DFT results

r2SCAN + SOC run on BaPt2Cd4 in P42/mnm, r2SCAN structure finished: resistivity–mean free path product for transport along a, constant-λ approximation = 23.9 ×10⁻¹⁶ Ω m², c-axis ρ₀λ figure of merit in the constant-mean-free-path approximation = 13.4 ×10⁻¹⁶ Ω m², resistivity-mean free path product ρλ in the constant-λ approximation (from the orientationally averaged conductivity) = 18.9 ×10⁻¹⁶ Ω m²
r2SCAN + SOC run on C49 ZrSi2, relaxed using the r2SCAN functional, c the shortest axis and b the longest finished: resistivity–mean free path product for transport along a, constant-λ approximation = 22.1 ×10⁻¹⁶ Ω m², ρλ along the b axis at constant λ = 41.2 ×10⁻¹⁶ Ω m², c-axis ρ₀λ figure of merit in the constant-mean-free-path approximation = 18.3 ×10⁻¹⁶ Ω m², resistivity-mean free path product ρλ in the constant-λ approximation (from the orientationally averaged conductivity) = 24.2 ×10⁻¹⁶ Ω m²
HSE06 run on AuPb3 in I-42m, r2SCAN-optimized geometry finished: resistivity–mean free path product for transport along a, constant-λ approximation = 25.1 ×10⁻¹⁶ Ω m², c-axis ρ₀λ figure of merit in the constant-mean-free-path approximation = 14.7 ×10⁻¹⁶ Ω m², resistivity-mean free path product ρλ in the constant-λ approximation (from the orientationally averaged conductivity) = 20.3 ×10⁻¹⁶ Ω m²
LAK run on HfNiGa in P-62m, r2SCAN structure finished: resistivity–mean free path product for transport along a, constant-λ approximation = 465 ×10⁻¹⁶ Ω m², c-axis ρ₀λ figure of merit in the constant-mean-free-path approximation = 8.79 ×10⁻¹⁶ Ω m², resistivity-mean free path product ρλ in the constant-λ approximation (from the orientationally averaged conductivity) = 25.4 ×10⁻¹⁶ Ω m²
RPBE run on YCu2Si2 in I4/mmm (remark: not checked against measurements) finished: resistivity–mean free path product for transport along a, constant-λ approximation = 17.7 ×10⁻¹⁶ Ω m², c-axis ρ₀λ figure of merit in the constant-mean-free-path approximation = 14.6 ×10⁻¹⁶ Ω m², orientation-averaged ρ₀λ figure of merit in the constant-mean-free-path approximation = 16.5 ×10⁻¹⁶ Ω m²
HSE06 run on TaCoSi in Pnma, crystal structure from r2SCAN, cell edges b, a, c in order of increasing length finished: resistivity–mean free path product for transport along a, constant-λ approximation = 72.6 ×10⁻¹⁶ Ω m², ρλ along the b axis at constant λ = 39.4 ×10⁻¹⁶ Ω m², c-axis ρ₀λ figure of merit in the constant-mean-free-path approximation = 55.4 ×10⁻¹⁶ Ω m², resistivity-mean free path product ρλ in the constant-λ approximation (from the orientationally averaged conductivity) = 52.4 ×10⁻¹⁶ Ω m²
r2SCAN + SOC run on Nb5Ge3 in I4/mcm, r2SCAN structure finished: resistivity–mean free path product for transport along a, constant-λ approximation = 22.3 ×10⁻¹⁶ Ω m², c-axis ρ₀λ figure of merit in the constant-mean-free-path approximation = 27.9 ×10⁻¹⁶ Ω m², resistivity-mean free path product ρλ in the constant-λ approximation (from the orientationally averaged conductivity) = 23.9 ×10⁻¹⁶ Ω m²
LAK run on LaAu in Cmcm, r²SCAN geometry, a < c < b setting finished: resistivity–mean free path product for transport along a, constant-λ approximation = 15.1 ×10⁻¹⁶ Ω m², ρλ along the b axis at constant λ = 17.1 ×10⁻¹⁶ Ω m², c-axis ρ₀λ figure of merit in the constant-mean-free-path approximation = 17.3 ×10⁻¹⁶ Ω m², resistivity-mean free path product ρλ in the constant-λ approximation (from the orientationally averaged conductivity) = 16.5 ×10⁻¹⁶ Ω m²
r2SCAN run on Ca2Zn3Sn6 in Cmcm, relaxed using the r2SCAN functional, c the shortest axis and b the longest finished: resistivity–mean free path product for transport along a, constant-λ approximation = 27.9 ×10⁻¹⁶ Ω m², ρλ along the b axis at constant λ = 49.4 ×10⁻¹⁶ Ω m², c-axis ρ₀λ figure of merit in the constant-mean-free-path approximation = 26.6 ×10⁻¹⁶ Ω m², resistivity-mean free path product ρλ in the constant-λ approximation (from the orientationally averaged conductivity) = 32.1 ×10⁻¹⁶ Ω m²
PBEsol run on SrCu2Si2 in I4/mmm (remark: not checked against measurements) finished: resistivity–mean free path product for transport along a, constant-λ approximation = 13.8 ×10⁻¹⁶ Ω m², c-axis ρ₀λ figure of merit in the constant-mean-free-path approximation = 10.0 ×10⁻¹⁶ Ω m², orientation-averaged ρ₀λ figure of merit in the constant-mean-free-path approximation = 12.3 ×10⁻¹⁶ Ω m²
r2SCAN + SOC run on YNiAl in P-62m, r2SCAN-optimized geometry finished: resistivity–mean free path product for transport along a, constant-λ approximation = 17.9 ×10⁻¹⁶ Ω m², c-axis ρ₀λ figure of merit in the constant-mean-free-path approximation = 7.73 ×10⁻¹⁶ Ω m², resistivity-mean free path product ρλ in the constant-λ approximation (from the orientationally averaged conductivity) = 12.4 ×10⁻¹⁶ Ω m²
HSE06 run on Nb3Al2N in P4132, r2SCAN-optimized geometry finished: ρλ at constant λ = 43.3 ×10⁻¹⁶ Ω m²
LAK run on Mg2Rh in I4/mmm, r2SCAN-optimized geometry finished: resistivity–mean free path product for transport along a, constant-λ approximation = 15.2 ×10⁻¹⁶ Ω m², c-axis ρ₀λ figure of merit in the constant-mean-free-path approximation = 10.6 ×10⁻¹⁶ Ω m², resistivity-mean free path product ρλ in the constant-λ approximation (from the orientationally averaged conductivity) = 13.2 ×10⁻¹⁶ Ω m²
r2SCAN + SOC run on Sc5Pd4Si6 in Immm, crystal structure from r²SCAN, cell edges a, b, c in order of increasing length finished: resistivity–mean free path product for transport along a, constant-λ approximation = 23.8 ×10⁻¹⁶ Ω m², ρλ along the b axis at constant λ = 42.7 ×10⁻¹⁶ Ω m², c-axis ρ₀λ figure of merit in the constant-mean-free-path approximation = 63.5 ×10⁻¹⁶ Ω m², resistivity-mean free path product ρλ in the constant-λ approximation (from the orientationally averaged conductivity) = 36.9 ×10⁻¹⁶ Ω m²
LAK run on La2Ir3Ge5 in Ibam, relaxed using the r2SCAN functional, c the shortest axis and b the longest finished: resistivity–mean free path product for transport along a, constant-λ approximation = 38.2 ×10⁻¹⁶ Ω m², ρλ along the b axis at constant λ = 33.2 ×10⁻¹⁶ Ω m², c-axis ρ₀λ figure of merit in the constant-mean-free-path approximation = 30.7 ×10⁻¹⁶ Ω m², resistivity-mean free path product ρλ in the constant-λ approximation (from the orientationally averaged conductivity) = 33.8 ×10⁻¹⁶ Ω m²
r2SCAN run on Ni5Sb2 in C2/m, r2SCAN-optimized geometry with lattice parameters b < c < a finished: resistivity-mean free path product ρλ in the constant-λ approximation (from the orientationally averaged conductivity) = 10.0 ×10⁻¹⁶ Ω m²
PBEsol run on LaRu2Si2 in I4/mmm, r2SCAN-optimized geometry finished: resistivity–mean free path product for transport along a, constant-λ approximation = 25.0 ×10⁻¹⁶ Ω m², c-axis ρ₀λ figure of merit in the constant-mean-free-path approximation = 9.67 ×10⁻¹⁶ Ω m², resistivity-mean free path product ρλ in the constant-λ approximation (from the orientationally averaged conductivity) = 16.4 ×10⁻¹⁶ Ω m²
PBEsol run on NiPdP in P-62m, r2SCAN-optimized geometry finished: resistivity–mean free path product for transport along a, constant-λ approximation = 12.3 ×10⁻¹⁶ Ω m², c-axis ρ₀λ figure of merit in the constant-mean-free-path approximation = 11.6 ×10⁻¹⁶ Ω m², resistivity-mean free path product ρλ in the constant-λ approximation (from the orientationally averaged conductivity) = 12.1 ×10⁻¹⁶ Ω m²
PBEsol run on Heusler LiIrGa2 (remark: not checked against measurements) finished: ρλ at constant λ = 8.07 ×10⁻¹⁶ Ω m²
HSE06 run on Mg2Ni3P in R-3m (remark: not checked against measurements) finished: resistivity–mean free path product for transport along a, constant-λ approximation = 15.4 ×10⁻¹⁶ Ω m², c-axis ρ₀λ figure of merit in the constant-mean-free-path approximation = 6.94 ×10⁻¹⁶ Ω m², orientation-averaged ρ₀λ figure of merit in the constant-mean-free-path approximation = 11.0 ×10⁻¹⁶ Ω m²
HSE06 run on LuCuSi in P63/mmc, r2SCAN-optimized geometry finished: resistivity–mean free path product for transport along a, constant-λ approximation = 23.6 ×10⁻¹⁶ Ω m², c-axis ρ₀λ figure of merit in the constant-mean-free-path approximation = 62.5 ×10⁻¹⁶ Ω m², resistivity-mean free path product ρλ in the constant-λ approximation (from the orientationally averaged conductivity) = 29.8 ×10⁻¹⁶ Ω m²
PBEsol run on YNi2B2C in I4/mmm, r2SCAN-optimized geometry finished: resistivity–mean free path product for transport along a, constant-λ approximation = 9.52 ×10⁻¹⁶ Ω m², c-axis ρ₀λ figure of merit in the constant-mean-free-path approximation = 11.3 ×10⁻¹⁶ Ω m², resistivity-mean free path product ρλ in the constant-λ approximation (from the orientationally averaged conductivity) = 10.1 ×10⁻¹⁶ Ω m²
LAK run on Ba2N in R-3m, r2SCAN-optimized geometry (remark: without dispersion, so weakly bound layers or chains may lie too far apart) finished: resistivity–mean free path product for transport along a, constant-λ approximation = 29.1 ×10⁻¹⁶ Ω m², c-axis ρ₀λ figure of merit in the constant-mean-free-path approximation = 499 ×10⁻¹⁶ Ω m², resistivity-mean free path product ρλ in the constant-λ approximation (from the orientationally averaged conductivity) = 42.3 ×10⁻¹⁶ Ω m²
PBEsol run on Pt3Ga in P4/mbm, r2SCAN structure finished: resistivity–mean free path product for transport along a, constant-λ approximation = 13.9 ×10⁻¹⁶ Ω m², c-axis ρ₀λ figure of merit in the constant-mean-free-path approximation = 19.5 ×10⁻¹⁶ Ω m², resistivity-mean free path product ρλ in the constant-λ approximation (from the orientationally averaged conductivity) = 15.4 ×10⁻¹⁶ Ω m²
r2SCAN + SOC run on NaAuIn2 in Cmcm, r²SCAN geometry, a < c < b setting finished: resistivity–mean free path product for transport along a, constant-λ approximation = 16.2 ×10⁻¹⁶ Ω m², ρλ along the b axis at constant λ = 29.8 ×10⁻¹⁶ Ω m², c-axis ρ₀λ figure of merit in the constant-mean-free-path approximation = 17.1 ×10⁻¹⁶ Ω m², resistivity-mean free path product ρλ in the constant-λ approximation (from the orientationally averaged conductivity) = 19.5 ×10⁻¹⁶ Ω m²
r2SCAN run on Mo2C in Pbcn, r²SCAN geometry, a < c < b setting finished: resistivity–mean free path product for transport along a, constant-λ approximation = 9.60 ×10⁻¹⁶ Ω m², ρλ along the b axis at constant λ = 13.9 ×10⁻¹⁶ Ω m², c-axis ρ₀λ figure of merit in the constant-mean-free-path approximation = 9.42 ×10⁻¹⁶ Ω m², resistivity-mean free path product ρλ in the constant-λ approximation (from the orientationally averaged conductivity) = 10.6 ×10⁻¹⁶ Ω m²
r2SCAN + SOC run on thiospinel CuZr2S4, r2SCAN-optimized geometry finished: ρλ at constant λ = 22.1 ×10⁻¹⁶ Ω m²
r2SCAN run on BaPdSi3 in I4mm, r2SCAN-optimized geometry finished: resistivity–mean free path product for transport along a, constant-λ approximation = 13.0 ×10⁻¹⁶ Ω m², c-axis ρ₀λ figure of merit in the constant-mean-free-path approximation = 24.5 ×10⁻¹⁶ Ω m², resistivity-mean free path product ρλ in the constant-λ approximation (from the orientationally averaged conductivity) = 15.4 ×10⁻¹⁶ Ω m²
r2SCAN run on HfBi2 in Pnnm, relaxed using the r2SCAN functional, c the shortest axis and b the longest (remark: without dispersion, so weakly bound layers or chains may lie too far apart) finished: resistivity–mean free path product for transport along a, constant-λ approximation = 127 ×10⁻¹⁶ Ω m², ρλ along the b axis at constant λ = 56.4 ×10⁻¹⁶ Ω m², c-axis ρ₀λ figure of merit in the constant-mean-free-path approximation = 61.6 ×10⁻¹⁶ Ω m², resistivity-mean free path product ρλ in the constant-λ approximation (from the orientationally averaged conductivity) = 71.7 ×10⁻¹⁶ Ω m²
r2SCAN run on CoSn-type RhPb, r2SCAN-optimized geometry finished: resistivity–mean free path product for transport along a, constant-λ approximation = 49.5 ×10⁻¹⁶ Ω m², c-axis ρ₀λ figure of merit in the constant-mean-free-path approximation = 6.57 ×10⁻¹⁶ Ω m², resistivity-mean free path product ρλ in the constant-λ approximation (from the orientationally averaged conductivity) = 15.6 ×10⁻¹⁶ Ω m²
HSE06 run on MgPt5As in P4/mmm, r2SCAN-optimized geometry finished: resistivity–mean free path product for transport along a, constant-λ approximation = 16.3 ×10⁻¹⁶ Ω m², c-axis ρ₀λ figure of merit in the constant-mean-free-path approximation = 19.8 ×10⁻¹⁶ Ω m², resistivity-mean free path product ρλ in the constant-λ approximation (from the orientationally averaged conductivity) = 17.4 ×10⁻¹⁶ Ω m²
HSE06 run on rock-salt ScSb in Fm-3m, r2SCAN structure (remark: without dispersion, so weakly bound layers or chains may lie too far apart) finished: ρλ at constant λ = 56.5 ×10⁻¹⁶ Ω m²